DFT results

RuSi [Pm-3m], Na migration by the vacancy mechanism, on Si's site, paired with a vacancy of Si | r2SCAN (remark: not checked against measurements; activation energies built on it missed their lab check) | Em (3D) 2.31 eV | highest transition-state energy among the impurity hops, referenced to the ground-state impurity–vacancy complex 2.31 eV
reaction CH3C(CH2)CH2* → tmm* + H* on Al/Cu-terminated η2-CuAl(001) (axes b < c < a), tmm: trimethylenemethane | rev-vdW-DF2 (remark: not checked against measurements) | reaction energy with each species adsorbed separately -0.26 eV
W(110) (clean surface), ordered monolayer of the phosphonic acid C6H2F5O3P (R-PO(OH)2 → RPO3H* + ½ H2, R = pentafluorophenyl), 3.54 × 10¹⁴ molecules/cm², 2 per cell | optB88-vdW on rev-vdW-DF2 geometries (remark: this kind of calculation missed its lab check; such changes were mostly too negative; noisy by about 0.05 eV) | work function shift ΔΦ on coating -1.11 eV
HfB2 [P6/mmm], H_i diffusion, quantum tunneling not included, direction of highest diffusivity, lying in the (001) plane | r2SCAN + harmonic transition-state theory (remark: not checked against measurements) | log10 diffusivity (m²/s, T = 100 °C) -14.5 | log10 diffusivity (m²/s, T = 400 °C) -11.1 | log10 diffusivity (m²/s, T = 800 °C) -9.5 | effective activation energy of diffusivity, −kB d(ln D)/d(1/T), at 400 °C 0.57 eV | common logarithm of the diffusion frequency factor D₀ in m²/s at 400 °C -6.8
3C-SiC, Zn substitutional on Si (Zn_Si), 3C polytype, charge 0, spin 1, about C3v symmetry, nucleus: Si with 4 C at 1.85 to 1.89 Å, 1.85 Å from the atom with the most spin, mean of 3 alike | r2SCAN on HSE06 geometries (remark: the isotropic part lacks core polarization) | ²⁹Si a_iso 10.3 MHz | ²⁹Si dipolar hyperfine coupling T (A∥ = a_iso + 2T) 0.23 MHz
gas-phase protolysis Pt(CH3)2(cod) + CH3CH2OH → Pt(CH3CH2O)(CH3)(cod) + CH4, cod: 1,5-cyclooctadiene | transition-state theory with Eckart tunneling on ωB97M-V//ωB97X-D3(BJ) (remark: this method missed its lab check on rates) | log₁₀ of the second-order rate constant (cm³ molecule⁻¹ s⁻¹) in the infinite-pressure limit at 100 °C -32.5 | log₁₀ of the second-order rate constant (cm³ molecule⁻¹ s⁻¹) in the infinite-pressure limit at 200 °C -29.1 | log₁₀ of the second-order rate constant (cm³ molecule⁻¹ s⁻¹) in the infinite-pressure limit at 300 °C -26.8 | log₁₀ of the second-order rate constant (cm³ molecule⁻¹ s⁻¹) in the infinite-pressure limit at 400 °C -25.1
MoF6 adsorbed on bare TiN(111), ending in Ti, coverage 1.08 per nm², intact | r2SCAN+rVV10 (remark: the slab's magnetism is unchecked; the slab's magnetism is probably much exaggerated; at best metastable, as a reacted form is lower in r2SCAN+rVV10) | minimum F-Ti distance between adsorbate F and surface Ti 1.94 angstrom | largest change in Mo-F bond length on adsorption 0.283 angstrom
lone Ti adatom on 3% biaxially compressed Pt(111) | RPBE (remark: not checked against measurements) | minimum activation energy for surface diffusion by hopping 0.166 eV
C [Fd-3m], substitutional Mn, charge +1, spin 1, about C3v symmetry, nucleus: Mn with 12 C at 1.77 to 2.56 Å, part of the defect and with the most spin | r2SCAN on HSE06 geometries (remark: not checked against measurements) | CQ(⁵⁵Mn) 1.11 MHz
GaAlSb2 [P-4m2], Sc on Al's site, an ordered alloy, with the pure elements as reservoirs | HSE06 (remark: a hybrid suits this metal reservoir poorly; not checked against measurements) | formation energy with the Fermi level at midgap -0.11 eV | preferred defect charge q with the electron chemical potential at mid-gap 0.00 e | E_f(q = 0, EF = E_VBM) -0.11 eV
a shorted capacitor of polar (Pca21) Hf0.5Zr0.5O2 (001) between Mo(110) electrodes, 8 cation planes thick, ordered alloy, bcc Mo strained to fit the film, abrupt single-domain model, polarization counted from cubic fluorite, with 1/2 O removed for each outermost cation at its top interface, at the bottom electrode | RPBE on r2SCAN+rVV10 geometries (remark: the same calculation in r2SCAN+rVV10 missed its lab check; includes any change in the interface's bonding) | ΔφBn on switching P from pointing toward the electrode to pointing away from it -0.01 eV
a-In-Ga-O (cation ratio In:Ga = 2:1), In atom (bonded to 5 O; 3.72 Å from the defect) at an O vacancy (charge +2; the missing O was bonded to 1 In and 2 Ga; nearest metals Ga at 2.1 Å, Ga at 2.2 Å, In at 2.3 Å, Ga at 3.2 Å and In at 3.5 Å) | HSE06 on r2SCAN geometries (remark: such values missed their lab check, which had only other elements; a learned potential made the glass) | quadrupole coupling constant C_Q of ¹¹⁵In -233 MHz